Computed values

Task: estimate the PBEsol result for CaBiO2Br (Cmmm).
Answer: crystallographic density D_x 6.17 g/cm³

Task: estimate the r2SCAN+rVV10 result for Mg3W4Mo4B8 (I-4m2).
Answer: enthalpy of formation -0.36 eV per atom

Task: estimate the DD-r2SCANH result for Li2Ca2O3 (Immm).
Answer: theoretical VBM–CBM gap 7.31 eV

Q: What does PBEsol give for WS2: monolayer WS2 with 3 W removed, structure 1c3a2a?
A: The energy relative to the starting structure is -0.61 eV.